Calculated properties

At the HSE06 on r2SCAN geometries level, an O atom (bonded to 2 Ga and 1 Zn; 2.70 Å from the defect) at an O vacancy holding one H (charge -1; as H on metal; the missing O was bonded to 2 Ga and 1 Zn; nearest metals Ga at 1.3 Å, Ga at 1.7 Å, Zn at 2.1 Å, Ga at 3.0 Å and Ga at 3.5 Å) in a-In–Ga–Zn–O with cation ratio In:Ga:Zn = 1:4:1 (remark: such values missed their lab check; a learned potential made the glass; metals trap two of the electrons, and in HSE06 such forms are almost never as stable as charge +1) shows a C_Q(¹⁷O) of 3.58 MHz.
At the LAK on r2SCAN geometries level, an O atom (bonded to 1 In and 2 Ga; 3.56 Å from the defect) at an O vacancy holding two H (charge 0; as two H on metals; the missing O was bonded to 3 In and 1 Ga; nearest metals In at 1.9 Å, In at 2.1 Å, Ga at 2.4 Å, In at 2.5 Å and In at 3.9 Å) in amorphous In-Ga oxide (In:Ga = 1:1) (remark: such values missed their lab check; a learned potential made the glass) shows a C_Q(¹⁷O) of 4.56 MHz.
At the LAK on r2SCAN geometries level, an O atom (bonded to 2 Ga; 3.34 Å from the defect) at interstitial H (charge +1; as a hydroxyl; nearest metals Ga at 2.5 Å, In at 2.7 Å, In at 2.9 Å, Zn at 3.1 Å and Ga at 3.1 Å) in a-In–Ga–Zn–O with cation ratio In:Ga:Zn = 2:3:1 (remark: such values missed their lab check; a learned potential made the glass) shows a C_Q(¹⁷O) of -5.04 MHz.
At the HSE06 on r2SCAN geometries level, an O atom (bonded to 2 In and 1 Ga; 1.65 Å from the defect) at interstitial H (charge +1; as a hydroxyl; nearest metals Ga at 2.3 Å, Ga at 2.4 Å, In at 2.5 Å, Ga at 3.0 Å and In at 3.0 Å) in non-crystalline In-Ga oxide of metal composition In:Ga = 1:2 (remark: such values missed their lab check; a learned potential made the glass) shows a C_Q(¹⁷O) of -3.85 MHz.